DFT results

crystal; symmetry; method; result
IrNaP₂Ru; I4̄m2; HSE06; calculated E_gap with SO coupling 0.00 eV
ErNiP; P6₃/mmc; r²SCAN; "hyperbolic bandwidth 0.00 eV; average interband ε₂ between 800 and 2500 nm 16"